{"compound": "a-InGaO (In:Ga = 2:1)", "system": "In atom (with a share of the trapped electrons; neighbours O at 2.13, 2.19, 2.21 and 2.39 Å; nearest metal Ga at 2.86 Å; 1.9 Å from the defect) at an O vacancy (charge 0; the missing O was bonded to 2 In and 1 Ga; nearest metals Ga at 1.6 Å, In at 1.9 Å, In at 2.6 Å, Ga at 3.1 Å and In at 3.6 Å)", "method": "r²SCAN ΔSCF", "remark": "not checked against measurements; a learned potential made the glass", "EB(In 3d) − ⟨EB(In 3d, defect-free film)⟩ [eV]": -0.13}
{"compound": "isolated Ti(ads) on biaxially strained Ag(111) (ε = −3%, compressive)", "method": "RPBE", "remark": "not checked against measurements", "adatom migration barrier for hopping in the most favourable direction [eV]": 0.002}